Simulation summary

| Compound | Symmetry | Case | Theory | Result | expt. |
|---|---|---|---|---|---|
| Sn2Ge5Si | I-4 | - | DFT (PBEsol) | a-axis length 5.885 Å; lattice parameter c 11.60 Å | - |
| CdZnO2 | P3m1 | under -2.4% of biaxial strain in the (0001) plane (on the ordered crystal's own axes) | DFT (PBEsol) | a-axis length 3.292 Å; lattice parameter c 5.758 Å | - |
| Pb2SSe | R-3m, no. 166 | I_Se, 1 out of 7 | DFT (PBE) | a-axis length 4.358 Å; lattice parameter c 21.36 Å; mean distance between the dopant and its 6 nearest neighbours 3.351 Å; volume change per atom 2.073 % | - |
| Cu2NF | P-4m2, no. 115 | - | DFT (PBEsol) | a-axis length 2.875 Å; lattice parameter c 5.543 Å | - |
| NbWSe3Te | Pm, no. 6 | P_Se (site 4 of 6), x_P = 8.33% | PBE+D3(BJ) | a-axis length 5.884 Å; b-axis length 3.364 Å; lattice parameter c 13.03 Å; mean distance between the dopant and its 3 nearest neighbours 2.435 Å; volume change per atom -0.519 % | - |
| fcc copper | - | - | DFT (PBEsol) | a-axis length 3.567 Å; crystallographic density D_x 9.298 g/cc; average nearest-neighbor distance ⟨d_NN⟩ 2.522 Å; average distance from Cu to its 12 nearest neighbors 2.522 Å | a = 3.61 Å (cubic), density 8960 kg/m³, or 8.96 g/cm³ (at STP) |
| Tl2Ga2Se3Te | R3m | Sb substituting for Se (site 3 of 3), 16.7% Sb | r²SCAN+D3(BJ) | a-axis length 4.033 Å; lattice parameter c 49.01 Å; mean distance between the dopant and its 3 nearest neighbours 2.605 Å; volume change per atom 0.325 % | - |
| Li2TaNbO6 | R3 | - | DFT (PBEsol) | a-axis length 5.127 Å; lattice parameter c 13.77 Å | - |
| Ge2SbGaTe5 | P3m1, no. 156 | - | rVV10 | a-axis length 4.272 Å; lattice parameter c 17.07 Å; crystallographic density D_x 6.001 g/cc; average nearest-neighbor distance ⟨d_NN⟩ 2.965 Å; average distance from Ge to its 6 nearest neighbors 3.027 Å | - |
| MnFe3CoNi11 | P4/mmm, no. 123 | - | DFT (PBEsol) | a-axis length 3.481 Å; lattice parameter c 14.05 Å | - |
| t-zirconia | - | - | DFT (PBEsol) | a-axis length 3.587 Å; lattice parameter c 5.176 Å | a = 5.11 Å (tetragonal, face-centred fluorite-type cell) |
| B2 AlFe | - | - | DFT (PBEsol) | a-axis length 2.855 Å; crystallographic density D_x 5.907 g/cc; average nearest-neighbor distance ⟨d_NN⟩ 2.473 Å; separation of the closest pair of atoms 2.473 Å | a = 2.903 Å (CsCl type), density 5.6 g/cm³ |
| HfZrW4 | F-43m | - | DFT (PBE) | a-axis length 7.635 Å | - |
| Hf6C5 | C2/m | - | DFT (PBEsol) | a-axis length 5.646 Å; b-axis length 9.759 Å; lattice parameter c 5.649 Å; angle β between the conventional lattice vectors a and c 109.5 deg | - |
| PtNi3Si4 | Pmc2_1, no. 26 | Sn_Si (site 2 of 4), x_Sn = 6.25% | DFT (PBE) | a-axis length 3.431 Å; b-axis length 11.56 Å; lattice parameter c 5.361 Å; mean distance between the dopant and its 8 nearest neighbours 2.662 Å; volume change per atom 2.308 % | - |
| Th2SbO2I | P4mm, no. 99 | - | DFT (PBEsol) | a-axis length 4.129 Å; lattice parameter c 7.531 Å | - |